Computed values

According to SG4, the (100) surface of LaRu2SiAs [I4mm] (8.4 Å film) has a work function of 3.93 eV.
At the r2SCAN+D3(BJ) level, the (010) surface of orthorhombic Cu2GeSe3 (17.5 Å thick) shows a work function of 4.81 eV.
At the r²SCAN level, the (110) surface of Mo2 Ti1 [I4/mmm] (4.4 Å thick) shows a work function of 4.49 eV.
According to r²SCAN, an As atom occupying a Te lattice site (As_Te) (next to 3 Ti) in a sheet of Te8 Ti3 Zr1 (substitution level 1/24) (remark: doubtful) has a work function of 5.28 eV.
According to GGA-PBEsol, the (0001) surface of Bi3 O1 Se3 [P6_3/m] (6.0 Å thick) has a work function of 3.45 eV.
At the vdW-DF-C09 level, a (001) film of Fe2 Ir5 Ni2 (approximately 11 Å thick, indexed in the ordered unit cell, with Mn on the outermost Fe sites) shows a work function of 4.84 eV.
At the r²SCAN level, a (110) film of Cu1 Sr2 (ca. 8 Å thick) shows a work function of 2.57 eV.
According to r²SCAN, the (100) surface of Al5 Pd2 Zr1 [I4/mmm] (6.1 Å thick) has a work function of 4.55 eV.